IrBe3 (space group Pm-3n) by r²SCAN → net magnetic moment μ 0.00 μ_B/atom
CsAgI2 (space group I-4m2), temperature: 300 by PET-MAD, anharmonic (SCPH), static frequency at 300 K (on a structure that the potential relaxed and DFT didn't) → static SCPH frequency of the lowest zone-center optical mode at 300 K using an MLIP 35 cm^-1
Na2BeZnP2 (space group Ibam) by vdW-DF3-opt2 → mean atomic volume 17.0 Å^3/atom
Ca2GeS4 (space group Pnma) by r2SCAN+rVV10 → calculated EP at the smallest direct gap 0.05 eV